compound	symmetry	case	functional	result
Rh3Ag2Sb	P-3m1	-2.4% (0001) biaxial strain	PBEsol	lowest zone-center optical phonon frequency (negative if imaginary) 89.84 1/cm
YScSb2O8	I-4m2	-	MACE-MPA-0 (machine-learned potential)	incompressibility 128 GPa
La2InTe	Cmcm	-	BEEF-vdW	DOS near E_F (about ±0.2 eV) 0.862 states/eV per atom
HfCo2Ag	P4/mmm	-	r2SCAN	DOS near E_F (about ±0.2 eV) 0.345 states/eV per atom; avg. Fermi velocity v_F 3.389 10⁵ m/s; spin polarisation in the vicinity of the Fermi level -81.17 %; largest local magnetic moment (spin contribution) 0.796 Bohr magnetons